## bare anatase TiO2(101), Si atom (bonded to 3 Cl and Si; one of 2 alike) of intact adsorbed Si2Cl6, coverage 0.86 per nm²
r2SCAN on r2SCAN+rVV10 geometries results
remark: at best metastable, as a reacted form is lower
Bader charge of Si (ground state): 2.17 e
Bader charge of Si (with the core hole, counting its charge): 1.41 e
adsorbate's gain of Bader electrons with the core hole (which overstates the charge transfer): 0.10

## alpha-alumina [R$\bar{3}$c], silicon–oxygen complex (Si$_{Al}$–O$_{i}$), charge -3, atom: Si with 4 O at 1.72 to 1.89 Å, part of the defect
r²SCAN results
Bader charge of Si (ground state): 1.78 e

## hydroxylated (0001) slab of wurtzite ZnO (bridging OH: 5.6 nm⁻²), Si atom (in Cl5Si2; bonded to 2 Cl and Si, and to O of the surface) of reacted Si2Cl6 (split into Cl5Si2 (on O) and Cl (on Zn)), adsorption density 0.92 nm⁻²
r2SCAN on r2SCAN+rVV10 geometries results
remark: the slab has an unscreened polarization field; other products may be lower
Bader charge of Si (ground state): 2.56 e
Bader charge of Si (with the core hole, counting its charge): 1.68 e
adsorbate's gain of Bader electrons with the core hole (which overstates the charge transfer): 0.32

## bare monoclinic ZrO2(-111), Si atom (bonded to 4 F, and to O of the surface) of intact adsorbed SiF4, coverage 0.75 per nm²
r2SCAN on r2SCAN+rVV10 geometries results
remark: at best metastable, as a reacted form is lower
Bader charge of Si (ground state): 3.27 e
Bader charge of Si (with the core hole, counting its charge): 3.53 e
adsorbate's gain of Bader electrons with the core hole (which overstates the charge transfer): 0.31

## O(2×2)/Ru(0001) surface with hcp-site O at 1/4 ML coverage, Si atom (bonded to 3 O and C) of intact adsorbed Si(nPr)(OMe)3, adsorption density 0.57 nm⁻²
r2SCAN on r2SCAN+rVV10 geometries results
Bader charge of Si (ground state): 3.07 e
Bader charge of Si (with the core hole, counting its charge): 2.87 e
adsorbate's gain of Bader electrons with the core hole (which overstates the charge transfer): 0.32

## bare Si(111), with adatoms and rest atoms (2×2), surface Si atom (bonded to 3 Si, and to Al of the adsorbate; 1.0 Å below the adsorbate-free surface's top heavy atom; one of 2 alike) beside reacted AlMe3 (split into C2H6Al (on Si) and CH3 (on Si)), coverage 0.65 per nm²
r2SCAN on r2SCAN+rVV10 geometries results
remark: the real surface's full reconstruction is left out; other products may be lower
Bader charge of Si (ground state): -0.27 e
Bader charge of Si (with the core hole, counting its charge): -1.39 e

## bare monoclinic HfO2(-111), Si atom (bonded to 2 H and 2 N, and to O of the surface) of intact adsorbed SiH2(NHtBu)2, coverage 0.76 per nm²
r2SCAN on r2SCAN+rVV10 geometries results
remark: at best metastable, as a reacted form is lower
Bader charge of Si (ground state): 2.92 e
Bader charge of Si (with the core hole, counting its charge): 2.51 e
adsorbate's gain of Bader electrons with the core hole (which overstates the charge transfer): 0.32

## W(001)/orthorhombic Hf$_{0.5}$Zr$_{0.5}$O$_{2}$/W(001) stack with 6.0 extra O atoms per nm², added Si atom (bonded to 4 O at 1.60 to 1.70 Å; 3.5 Å into the orthorhombic Hf0.5Zr0.5O2 from the electrode's outer plane that the polarization points towards) at Si on Zr's site (3.5 Å into the orthorhombic Hf0.5Zr0.5O2 from the electrode's outer plane that the polarization points towards) in a stack
r²SCAN results
remark: one small model of the interface; the stack has a lower, rebuilt form; atoms move off their sites
Bader charge of Si (ground state): 3.30 e
gain of electrons on the atom with a core hole (in the bands within about 1 eV of the Fermi level): 0.06